Simulation summary

Calculations on an O atom (bonded to 1 In, 1 Ga and 1 Zn at 1.82 to 2.11 Å) in amorphous-phase InGaZnO4 (melt-quench model no. 4, without defects) with HSE06 on r²SCAN geometries (remark: such values missed their lab check; a learned potential made the glass) yield a ¹⁷O quadrupole coupling constant (C_Q) of 5.79 MHz.